DFT results

monoclinic HfO2 in P21/c, F on O's site next to a vacancy of O, charge +1, on the O site with 4 Hf at 2.14 to 2.25 Å and the O site with 3 Hf at 2.04 to 2.14 Å; r2SCAN (remark: such values missed their lab check, which had only other elements; the frozen core may make Hf's shifts 10 to 20% too large); initial-state Hf 4f binding-energy shift from the perfect crystal (one atom 1.6 Å from the defect's centre): 0.28 eV; initial-state Hf 4f binding-energy shift from the perfect crystal (one atom 2.7 Å from the defect's centre): 0.10 eV; initial-state Hf 4f binding-energy shift from the perfect crystal (one atom 2.8 Å from the defect's centre): 0.50 eV; initial-state Hf 4f binding-energy shift from the perfect crystal (one atom 3.0 Å from the defect's centre): -0.12 eV; initial-state Hf 4f binding-energy shift from the perfect crystal (one atom 3.5 Å from the defect's centre): -0.15 eV; initial-state Hf 4f binding-energy shift from the perfect crystal (one atom 3.6 Å from the defect's centre): 0.41 eV